Simulation summary

1. Mg1 Pd2 Sr1 Zn2 in P-3m1: r2SCAN σ_abs/V for a small spherical nanoparticle in water at λ = 400–700 nm 32 μm²/μm³, σ_abs/V for a small spherical nanoparticle in water at λ = 700–1350 nm 3.5 μm²/μm³